Calculated properties

rhombohedral potassium tantalum niobium oxide K2TaNbO6 (R3m), 1/1 superlattice by PBEsol → mean atomic volume 13 A^3/atom
FeCoZnSi (P4/mmm), 1 + 1 superlattice by WC (remark: doubtful: it includes the strain energy of another functional's geometry) → E_form -0.3 eV per atom
rhombohedral magnesium zirconium titanium oxide Mg2ZrTiO6 (R3), 1/1 superlattice by SCAN (remark: doubtful: it includes the strain energy of another functional's geometry) → E_form -3.4 eV per atom
rhombohedral Mg-Pt-Cu compound Mg2PtCu3 (R-3m) by EAM (force field) (remark: doubtful: it relaxed to a cell whose proportions differ from the given one's by over 8%) → mean atomic volume 15 A^3/atom